DFT results

Co6O17P4 (P-1) was studied in r2SCAN+U, where its maximum local magnetic moment equals 2.77 Bohr magnetons, its saturation magnetization equals 0.00 T and its energy of the lowest non-ferromagnetic order relative to the ferromagnetic state equals -53 meV per magnetic atom.
Within r2SCAN+rVV10, Mn2Rh3Sb (P-3m1) is found to have a maximum local magnetic moment of 3.98 Bohr magnetons, a saturation magnetization of 1.31 T, an abs(P(EF)) of 95 % and an energy of the lowest non-ferromagnetic order relative to the ferromagnetic state of 5 meV per magnetic atom.
Mn2FeCl6 (C2/m) was studied in r2SCAN+U (remark: the magnetic order is undecided), where its maximum local magnetic moment equals 4.50 Bohr magnetons, its saturation magnetization equals 0.76 T and its energy of the lowest non-ferromagnetic order relative to the ferromagnetic state equals 0.0 meV per magnetic atom.
GdRb3Cl6 (R-3c) was studied in r2SCAN+rVV10 (remark: the magnetic order is undecided), where its maximum local magnetic moment equals 6.94 Bohr magnetons, its saturation magnetization equals 0.24 T and its energy of the lowest non-ferromagnetic order relative to the ferromagnetic state equals 0.0 meV per magnetic atom.
Be2MoSi2N5 (P3m1) was studied in r2SCAN (remark: the magnetic order is undecided), where its maximum local magnetic moment equals 0.55 Bohr magnetons, its saturation magnetization equals 0.12 T, its abs(P(EF)) equals 74 % and its energy of the lowest non-ferromagnetic order relative to the ferromagnetic state equals 0.0 meV per magnetic atom.
Within r2SCAN+U, Ti2FeZnO6 (P1) (remark: the magnetic order is undecided) is found to have a maximum local magnetic moment of 3.39 Bohr magnetons, a saturation magnetization of 0.00 T and an energy of the lowest non-ferromagnetic order relative to the ferromagnetic state of 0.0 meV per magnetic atom.
OsFeSr2O6 (I4/m) was studied in r2SCAN, where its maximum local magnetic moment equals 3.82 Bohr magnetons, its saturation magnetization equals 0.00 T and its energy of the lowest non-ferromagnetic order relative to the ferromagnetic state equals -161 meV per magnetic atom.
Mn4As3 (I-4m2) was studied in r2SCAN, where its maximum local magnetic moment equals 4.01 Bohr magnetons, its saturation magnetization equals 0.03 T, its abs(P(EF)) equals 16 % and its energy of the lowest non-ferromagnetic order relative to the ferromagnetic state equals -235 meV per magnetic atom.
Within PBE, CaIr2O6 (P-31m) is found to have a maximum local magnetic moment of 0.64 Bohr magnetons, a saturation magnetization of 0.00 T and an energy of the lowest non-ferromagnetic order relative to the ferromagnetic state of -16.3 meV per magnetic atom.
LiTi2Cl6 (P-31m) was studied in rev-vdW-DF2 (remark: the magnetic order is undecided), where its maximum local magnetic moment equals 1.11 Bohr magnetons, its saturation magnetization equals 0.19 T and its energy of the lowest non-ferromagnetic order relative to the ferromagnetic state equals 1 meV per magnetic atom.
PaNiGe (F-43m) was studied in r2SCAN, where its maximum local magnetic moment equals 0.44 Bohr magnetons, its saturation magnetization equals 0.14 T, its abs(P(EF)) equals 5 % and its energy of the lowest non-ferromagnetic order relative to the ferromagnetic state equals 9.5 meV per magnetic atom.
Within r2SCAN, VAs (P63/mmc) is found to have a maximum local magnetic moment of 1.56 Bohr magnetons, a saturation magnetization of 0.00 T, an abs(P(EF)) of 0.0 % and an energy of the lowest non-ferromagnetic order relative to the ferromagnetic state of -92 meV per magnetic atom.
Within PBE, AlGdF6 (Fm-3m) is found to have a maximum local magnetic moment of 6.80 Bohr magnetons, a saturation magnetization of 0.61 T and an energy of the lowest non-ferromagnetic order relative to the ferromagnetic state of 0.0 meV per magnetic atom.
MnCaSi2O6 (C2/c) was studied in r2SCAN, where its maximum local magnetic moment equals 4.18 Bohr magnetons, its saturation magnetization equals 0.00 T and its energy of the lowest non-ferromagnetic order relative to the ferromagnetic state equals -13 meV per magnetic atom.
CaZr2N2 (P-3m1) was studied in r2SCAN, where its maximum local magnetic moment equals 0.11 Bohr magnetons, its saturation magnetization equals 0.11 T, its abs(P(EF)) equals 3 % and its energy of the lowest non-ferromagnetic order relative to the ferromagnetic state equals 17.5 meV per magnetic atom.
Within r2SCAN+rVV10, Eu2SO4F2 (C2/c) (remark: the magnetic order is undecided) is found to have a maximum local magnetic moment of 6.75 Bohr magnetons, a saturation magnetization of 1.34 T and an energy of the lowest non-ferromagnetic order relative to the ferromagnetic state of 0.0 meV per magnetic atom.